Computed values

compound; case; theory; remark; stable charge state q at EF = EV (amorphous InGaZnO4) [e]; most stable charge state when EF lies at the CBM of a-InGaZnO4 [e]
an O vacancy with added H near the interface of amorphous SiO2 on amorphous InGaZnO4 (model 2); 5.7 Å into the amorphous SiO2 from interface 2; TASK; "one site in one model; shallow levels aren't counted; the passivant doesn't stay bonded at the defect; its depth differs with its charge"; 3; 1
O interstitial near the amorphous Al2O3/amorphous InGaZnO4 interface; 2.3 Å into the amorphous Al2O3 from interface 1, bonded to 1 Al + 1 In + 1 O at charge +1, bonded to 2 Al + 1 In at charge -2; TASK; "one site in one model; shallow levels aren't counted; includes a wider rearrangement of the stack; the defect moves or rebonds away from this site"; 1; -2